Computed values

Q: What does r2SCAN give for an O atom (bonded to 3 In and 1 Zn; 2.87 Å from the defect) at interstitial H (charge -1; as a hydroxyl; nearest metals In at 2.6 Å, In at 2.6 Å, Ga at 2.6 Å, In at 3.0 Å and In at 3.1 Å) in amorphous 2:1:1 indium-gallium-zinc oxide (remark: not checked against measurements; a learned potential made the glass; it may ionize in a larger cell; metals trap two of the electrons, and in HSE06 such forms are almost never as stable as charge +1; includes a lasting rearrangement of the glass; without the cell's charged background, about 0.2 eV higher per unit of positive charge; with the core hole its sign may differ)?
A: The initial-state O 1s binding-energy shift (relative to its element's mean in the defect-free film) is 0.21 eV and the initial-state O 1s binding-energy shift (relative to the same atom without the defect) is -0.06 eV.

Q: What does r2SCAN-D4//ωB97X-D3(BJ) give for the ion-pair process e⁻ + SnF2(NH2) → [SnF2]⁻ + [NH2]⁺ + e⁻ (gas phase) (remark: not checked against measurements)?
A: The thermochemical threshold energy at 0 K is 11.05 eV.